r2SCAN+rVV10 run on C₁₆H₁₃BF₂O₃ in P1̄ finished: calculated bandgap = 1.90 eV
r2SCAN+rVV10 run on Sr6PdSb2 in P-62m finished: calculated bandgap = 0.00 eV
HSE06 run on NH₄BC₄N₄ in I4₁/a finished: calculated bandgap = 7.74 eV
r2SCAN run on LaNiPdSb₂ in P4/nmm finished: calculated bandgap = 0.00 eV
HSE06 run on C₂H₈N₄O₄S₂ in P1̄ finished: calculated bandgap = 4.01 eV
r2SCAN run on TiTaP₂ in P3̄m1 finished: calculated bandgap = 0.00 eV
r2SCAN+rVV10 run on CsRbNaBP₂ in C2/m finished: calculated bandgap = 2.04 eV
HSE06 run on CsFeIO₆ in P312 finished: calculated bandgap = 1.50 eV
r2SCAN run on vaterite CaCO₃ (Ama2 model) finished: calculated bandgap = 5.26 eV
HSE06 run on Ca₃O₂(AsO₄) in Cmc2₁ finished: calculated bandgap = 2.46 eV
HSE06 run on TlScSnS₃ in Cmcm finished: calculated bandgap = 0.84 eV
HSE06 run on CoGaTeO₆ in C2/c finished: calculated bandgap = 2.32 eV